First-principles data

r2SCAN meta-GGA run on CaPtAl6 [P4/mmm] finished: volume-specific absorption cross-section σ_abs/V of a small sphere in H₂O (400–700 nm) = 13 μm²/μm³, volume-specific absorption cross-section σ_abs/V of a small sphere in H₂O (700–1350 nm) = 6.7 μm²/μm³
r2SCAN meta-GGA run on hexagonal LaNbSn3 intermetallic [P6_3/mmc] finished: volume-specific absorption cross-section σ_abs/V of a small sphere in H₂O (400–700 nm) = 10 μm²/μm³, volume-specific absorption cross-section σ_abs/V of a small sphere in H₂O (700–1350 nm) = 3.4 μm²/μm³
r2SCAN meta-GGA run on tetragonal MgPd12Al3 intermetallic [P4/mmm] finished: volume-specific absorption cross-section σ_abs/V of a small sphere in H₂O (400–700 nm) = 14 μm²/μm³, volume-specific absorption cross-section σ_abs/V of a small sphere in H₂O (700–1350 nm) = 5.4 μm²/μm³
r2SCAN meta-GGA run on cubic MgTaRuRh intermetallic [F-43m] finished: volume-specific absorption cross-section σ_abs/V of a small sphere in H₂O (400–700 nm) = 9.6 μm²/μm³, volume-specific absorption cross-section σ_abs/V of a small sphere in H₂O (700–1350 nm) = 3.9 μm²/μm³
r2SCAN meta-GGA run on trigonal Sr2Pd4InSn intermetallic [P-3m1] finished: volume-specific absorption cross-section σ_abs/V of a small sphere in H₂O (400–700 nm) = 34 μm²/μm³, volume-specific absorption cross-section σ_abs/V of a small sphere in H₂O (700–1350 nm) = 6.0 μm²/μm³
r2SCAN meta-GGA run on tetragonal PdCu3Au4 intermetallic [P4/mmm] finished: volume-specific absorption cross-section σ_abs/V of a small sphere in H₂O (400–700 nm) = 26 μm²/μm³, volume-specific absorption cross-section σ_abs/V of a small sphere in H₂O (700–1350 nm) = 3.2 μm²/μm³
r2SCAN meta-GGA run on tetragonal YSc2CBi [P4/mmm] finished: volume-specific absorption cross-section σ_abs/V of a small sphere in H₂O (400–700 nm) = 15 μm²/μm³, volume-specific absorption cross-section σ_abs/V of a small sphere in H₂O (700–1350 nm) = 9.3 μm²/μm³
r2SCAN meta-GGA run on ZrRh2Au [P4/mmm] finished: volume-specific absorption cross-section σ_abs/V of a small sphere in H₂O (400–700 nm) = 6.6 μm²/μm³, volume-specific absorption cross-section σ_abs/V of a small sphere in H₂O (700–1350 nm) = 3.8 μm²/μm³